crystal	space group	case	theory	remark	result
Ir	Fm-3m	cleavage through a sheet of Se on Ir sites in the (111) plane, 3.91 Se per nm² or 1 per 4 primitive cells of the plane, neutral cell, cut between atomic planes 2.22 Å apart, with Se on the relaxed surface after cleaving	DFT (r2SCAN)	-	QTAIM atomic charge q(Se) -0.09 e; shortest Se-Ir interatomic distance 2.357 Å; height of selenium relative to the outermost substrate atom 1.34 Å
amorphous indium gallium zinc oxide with an atomic ratio of In:Ga:Zn = 1:3:6	-	Ga atom (bonded to 4 O; 2.81 Å from the defect) at an O vacancy holding one H (charge -1; as H on metal; the missing O was bonded to 1 Ga and 3 Zn; nearest metals Zn at 1.5 Å, Ga at 1.7 Å, Zn at 2.0 Å, Zn at 2.3 Å and Ga at 3.5 Å)	HSE06 on r²SCAN geometries	such values missed their lab check; a learned potential made the glass; metals trap two of the electrons, and in HSE06 such forms are almost never as stable as charge +1	⁷¹Ga quadrupolar coupling constant C_Q 13.5 MHz